First-principles data

We ran DFT-HSE06 on a-SiO<sub>2</sub>/a-InGaZnO<sub>4</sub> interface with a nearby oxygen vacancy (3.2 Å into the amorphous SiO2 from interface 1, at a site bonded to 2 Si) (remark: one site in one model; one charge is only metastable; includes a wider rearrangement of the stack; not converged with the cell's size; this method missed its lab check) and found that its E(+2/+1) − E<sub>V</sub>, with E<sub>V</sub> of amorphous InGaZnO<sub>4</sub> is 4.85 eV, its (+2/+1) charge transition level below the CBM of amorphous InGaZnO<sub>4</sub> is -2.22 eV, its E(+2/+1) − E<sub>V</sub>, with E<sub>V</sub> of amorphous SiO<sub>2</sub> is 5.44 eV, its (+2/+1) charge transition level below the CBM of amorphous SiO<sub>2</sub> is 2.03 eV, its E(+2/0) − E<sub>V</sub>, with E<sub>V</sub> of amorphous InGaZnO<sub>4</sub> is 2.95 eV and its (+2/0) charge transition level below the CBM of amorphous InGaZnO<sub>4</sub> is -0.33 eV.

We ran HISS on oxygen interstitial close to the amorphous Al<sub>2</sub>O<sub>3</sub>/amorphous InGaZnO<sub>4</sub> interface (5.3 Å into the amorphous InGaZnO4 from interface 2, bonded to 1 Ga + 1 O + 1 Zn at charge +2, bonded to 1 Ga + 2 In at charge -2) (remark: one site in one model; the same calculation in HSE06 missed its lab check) and found that its E(+1/0) − E<sub>V</sub>, with E<sub>V</sub> of amorphous InGaZnO<sub>4</sub> is 1.86 eV.